First-principles data

formula  theory  remark  separated-electrode WF [eV]  unrelaxed W_sep [J m-2]
CdHf/ZrO2 gate stack  DFT-r2SCAN  a learned potential made the glass  3.70  2.08
Pt3Tc on amorphous Al2O3  DFT-r2SCAN  a learned potential made the glass  5.05  1.64
BiTi on amorphous ZrO2  DFT-r2SCAN  a learned potential made the glass  3.77  1.22
Sc3Ti on amorphous Al2O3  DFT-r2SCAN  a learned potential made the glass  3.06  4.55